GeHf3O8 (C2) / hybrid DFT (HSE06) / theoretical band gap 6.0 eV
AlGaInN3 (P3m1) / GW (G₀W₀@LDA) / theoretical band gap 1.8 eV